the gas-phase dissociative electron attachment e⁻ + AlMe2(NHtBu) → AlMe(NHtBu)⁻ + CH3 was studied in r²SCAN-D4//ωB97X-D3(BJ) (remark: not checked against measurements), where its thermochemical threshold at 0 K equals 2.43 eV.

the gas-phase reaction AlH3(NH3) → AlH3 + NH3 was studied in a collision-limit estimate on PBE0-D3(BJ) (remark: not checked against measurements), where its upper limit of log10 k∞ (k∞ in s⁻¹) at 200 °C equals 3.9, its upper limit of log10 k∞ (k∞ in s⁻¹) at 300 °C equals 6.1 and its upper limit of log10 k∞ (k∞ in s⁻¹) at 400 °C equals 7.6.

Within DD-r²SCAN, the Si(Hf)-N(i) associate in monoclinic hafnia (minimum-energy configuration at every charge state) (remark: the supercell may bias an open shell's anisotropy; not checked against measurements) is found to have a rate of change of the formation energy with equibiaxial tensile strain in (001), charge +2, Fermi level at the top of the valence band of -94 meV/% and a dE_f/dε (uniaxial stress ∥ [100], tensile ε > 0, q = +2, E_F = E_VBM) of 72 meV/%.

Within optB88-vdW//rev-vdW-DF2, SiCl(CH3)3 adsorbed on W(110) (remark: the same calculation in rev-vdW-DF2 missed its lab check on binding energies) is found to have a ΔG_ads (harmonic approximation, 200 °C, 10 Pa) of 0.44 eV, a ΔG_ads (harmonic approximation, 300 °C, 10 Pa) of 0.67 eV and a ΔG_ads (harmonic approximation, 400 °C, 10 Pa) of 0.90 eV.